First-principles data

| formula | symmetry | system | theory | remark | surface energy γ [J/m²] |
|---|---|---|---|---|---|
| Hf4MoPd3 | No. 123 | (110) surface, slab thickness = 6.9 Å | DFT-HSE06 | doubtful: it includes the strain energy of another functional's geometry | 1.8 |
| MnFeAs | No. 216 | (110) surface, slab thickness = 3.8 Å | MS-PBEl | doubtful: it includes the strain energy of another functional's geometry | 1.6 |
| Ta2WMoC4 | No. 156 | (11-20) surface, slab thickness = 5.9 Å | DFT-r2SCAN | - | 3.2 |
| Sr6ZnBi2 | P-62m | (10-10) surface, 7.6 Å film | HSE12 | doubtful: it includes the strain energy of another functional's geometry | 0.4 |
| Pb2SeTe | Pmn21 | (100) surface, 4.5 Å film | WC | doubtful: it includes the strain energy of another functional's geometry | 0.3 |
| Bi2AsSe | R-3m | (10-10) surface, 10.6 Å film | r²SCAN+D3(BJ)+SOC | doubtful: it includes the strain energy of another functional's geometry | 0.5 |
| CoAg3Cu2 | C2/m | (100) surface, 16.4 Å film | DFT-r2SCAN | - | 1.3 |
| Ag2SiSeTe2 | No. 36 | (010) surface, slab thickness = 3.7 Å | DFT-PBEsol | - | 0.2 |
| Ni2Sn3 | R-3c | (10-11) surface, 10.5 Å film | DFT-PBEsol | - | 1.1 |
| CoPdNi2 | No. 123 | (110) surface, slab thickness = 3.6 Å | EAM (force field) | - | 1.8 |
| La3RuIn | No. 194 | (10-10) surface, slab thickness = 13.0 Å | r²SCAN+rVV10 | - | 0.8 |
| Y2Ge5 | No. 59 | (100) surface, slab thickness = 5.8 Å | DFT-HSE06 | doubtful: it includes the strain energy of another functional's geometry | 1.1 |
| rutile magnesium fluoride | No. 136 | (110) surface, slab thickness = 9.8 Å | DFT-r2SCAN | - | 0.8 |
| Rh4CoAl5 | No. 123 | (110) surface, slab thickness = 8.3 Å | HISS | doubtful: it includes the strain energy of another functional's geometry | 2.2 |
| RbZnP | P-6m2 | (11-20) surface, 10.1 Å film | SG4 | doubtful: it includes the strain energy of another functional's geometry | 0.4 |
| MgPbSe2 | No. 160 | (11-20) surface, slab thickness = 6.0 Å | r²SCAN+rVV10 | - | 0.6 |
| FeRhAl2 | No. 123 | (110) surface, slab thickness = 4.1 Å | DFT-PBEsol | - | 2.1 |
| RhCu2In | No. 119 | (100) surface, slab thickness = 5.8 Å | DFT-r2SCAN | - | 1.5 |
| CsVMo2O8 | P-3m1 | (10-10) surface, 4.9 Å film | DFT-PBEsol | - | 1.4 |
| CaTi2Ir2 | No. 139 | (100) surface, slab thickness = 8.4 Å | BLYP | doubtful: it includes the strain energy of another functional's geometry | 1.5 |
| NbRu2Al | P4/mmm | (110) surface, 8.7 Å film | DFT-r2SCAN | - | 2.4 |
| SnTe3 | P4/mmm | (110) surface, 15.7 Å film | DFT (LDA) | doubtful | 0.3 |
| RuPS | No. 14 | (100) surface, slab thickness = 10.7 Å | DFT-HSE06 | - | 1.4 |
| HfPt7 | No. 139 | (100) surface, slab thickness = 9.9 Å | DFT-PBEsol | - | 2.3 |
| Zr2ZnN | No. 166 | (11-20) surface, slab thickness = 9.8 Å | DFT-r2SCAN | - | 1.9 |
| In2Ga2AlAs5 | I-4m2 | (100) surface, 8.2 Å film | r²SCAN+SOC | doubtful: it includes the strain energy of another functional's geometry | 0.7 |
| BaAu2SnSb | I-4m2 | (100) surface, 4.7 Å film | PET-OMAD-S (machine-learned potential) | - | 0.6 |
| Na2PdH4 | No. 139 | (101) surface, slab thickness = 12.3 Å | DFT-r2SCAN | - | 0.2 |
| CrCo5 | No. 38 | (010) surface, slab thickness = 4.9 Å | MEAM (force field) | - | 2.0 |
| BaIrGa2 | No. 194 | (10-10) surface, slab thickness = 7.4 Å | vdW-DF-cx | doubtful: it includes the strain energy of another functional's geometry | 1.2 |
| Ga2AsSb | Pmn21 | (100) surface, 4.2 Å film | PET-MAD-S 1.6+D3(BJ) (machine-learned potential) | - | 0.6 |
| Ti2Ag | I4/mmm | (101) surface, 11.3 Å film | PET-OMAD-S (machine-learned potential) | - | 2.1 |